DFT results

Calculations on a neutral Au vacancy in Au₂Pd₆Pt (space group C2/m, no. 12) (vs. pure elements, 36 atoms/cell) with vdW-DF-cx (remark: doubtful: it includes the strain energy of another functional's geometry) yield a ΔEf of 1.80 eV.
With r2SCAN meta-GGA, we obtain for a neutral Ge vacancy (site 2 of 5) in Ge₅Si (space group P2₁, no. 4) (24-atom simulation cell, Si-rich chemical potentials) a ΔEf of 3.07 eV.
With DFT (PBEsol), we obtain for a neutral La vacancy (next to 3 P and 3 Te) in La8AsP3Te4 (space group R-3m) (32-atom cell, from the pure elements) a ΔEf of 3.86 eV.
With HSE06 hybrid DFT, we obtain for a neutral Mg antisite on the Zn site in ordered Mg₀.₅Zn₀.₅Pd (space group I4/mmm, no. 139) (vs. pure elements, 32 atoms/cell) (remark: doubtful: it includes the strain energy of another functional's geometry) a ΔEf of -0.15 eV.
With r2SCAN+D3(BJ)-ATM, we obtain for a neutral native As interstitial in ordered In₀.₄Al₀.₆P₀.₂As₀.₈ (space group I4̄m2, no. 119) (vs. pure elements, 30 atoms/cell) (remark: doubtful: it includes the strain energy of another functional's geometry) a ΔEf of 2.91 eV.
Calculations on a neutral S vacancy (6-fold site) in Ba6ZrS8 (space group Fm-3m) (30-atom cell, from the pure elements) with r2SCAN meta-GGA yield a ΔEf of 5.34 eV.
Calculations on a neutral Nb vacancy in Ta2NbSb (space group P42/mmc) (32-atom cell, from the pure elements) with HSE06 hybrid DFT (remark: doubtful: it includes the strain energy of another functional's geometry) yield a ΔEf of 3.16 eV.
With MS-PBEl, we obtain for a neutral native C interstitial in Hf₄C₃O (space group Cmmm, no. 65) (vs. pure elements, 32 atoms/cell) (remark: doubtful: it includes the strain energy of another functional's geometry) a ΔEf of 3.76 eV.
Calculations on neutral O in an interstitial position in Ni₃Rh₃Nb₂ (space group Pmmm, no. 47) (vs. pure elements, 32 atoms/cell) with r2SCAN meta-GGA yield a ΔEf of 2.80 eV.
Calculations on a neutral Ru vacancy in MgRuIrSn (space group F-43m) (32-atom cell, from the pure elements) with DFT (PBEsol) yield a ΔEf of 0.05 eV.
Calculations on a neutral Pt vacancy (7-fold site) in Pt₅Nb₄Ge₅ (space group C2, no. 5) (vs. pure elements, 28 atoms/cell) with DFT-LDA (remark: doubtful: it includes the strain energy of another functional's geometry) yield a ΔEf of 2.76 eV.
With DFT-LDA, we obtain for a neutral Ta vacancy in Al₅Co₂Ta (space group I4/mmm, no. 139) (vs. pure elements, 40 atoms/cell) (remark: doubtful: it includes the strain energy of another functional's geometry) a ΔEf of 1.48 eV.
With MACE-MPA-0 (machine-learned potential), we obtain for a neutral Pd vacancy (next to 3 Ca and 6 In) in CaPdIn (space group P31m) (27-atom cell, from the pure elements) a ΔEf of 1.63 eV.
With DFT (PBEsol), we obtain for a neutral He interstitial in Ta3Nb2Au (space group P4/mmm) (24-atom cell, from the pure elements) a ΔEf of 3.22 eV.
With MACE-MPA-0 (machine-learned potential), we obtain for a neutral P vacancy (site 2 of 3) in In6AlP3As4 (space group Cm) (42-atom cell, from the pure elements) a ΔEf of 0.26 eV.
Calculations on a neutral P antisite on the Sb site in ordered In₀.₂₅Ga₀.₇₅P₀.₅Sb₀.₅ (space group P4̄m2, no. 115) (vs. pure elements, 32 atoms/cell) with DFT (PBEsol) yield a ΔEf of -0.44 eV.